Computed values

At the PET-OMat-S (machine-learned potential) level, TaNbC in P3m1 shows a C<sub>44</sub> of 77.16 GPa, a Poisson's ratio (Voigt–Reuss–Hill average) of 0.301, a longitudinal sound speed in the polycrystalline material of 5.623 km s⁻¹, an aggregate shear-wave velocity V<sub>S</sub> of 2.998 km s⁻¹ and a Debye temperature derived from elastic moduli of 412.5 K.